DFT results

| formula | system | theory | remark | result |
|---|---|---|---|---|
| Si0.5Ge0.5(100)-2×1 with one Cl saturating the dangling bond of each dimer atom | etch step (*Ge)(*Si)(*SiCl)GeCl + HCl(g) → (*Ge)(*Si)GeCl2 + *SiHCl (HCl breaking the Ge-Si dimer bond), at the Ge that starts bonded to Cl at 2.16, Si at 2.41, Si at 2.47 and Ge at 2.44 Å, whose 2.47 Å bond breaks, 1.22 nm² cell | r²SCAN+rVV10 | one random arrangement of the alloy | Ge-Cl distance at the transition state (a bond that the reaction forms) 2.61 Å; Si-H distance at the transition state (a bond that the reaction forms) 1.88 Å; scissile Cl–H bond length in the transition structure 1.48 Å; scissile Ge–Si bond length in the transition structure 3.01 Å; lower bound for the imaginary wavenumber at the transition state 748 1/cm |
| dimer-reconstructed Ge(100)-(2×1) surface with each dimer atom capped by one Cl | etch step (*Ge)GeCl3 → *GeCl + GeCl2(g) (GeCl2 leaving; once the site has reacted with 2 HCl), cell area 1.28 nm² | r²SCAN+rVV10 | includes the strain of a crowded layer | Ge-Cl separation at the saddle point (bond formed in the reaction) 2.46 Å; Ge-Cl separation at the saddle point (bond broken in the reaction) 2.49 Å; r‡(Ge-Ge), bond cleaved in the reaction 2.85 Å; lower bound on the imaginary-mode wavenumber of the transition state 77 1/cm |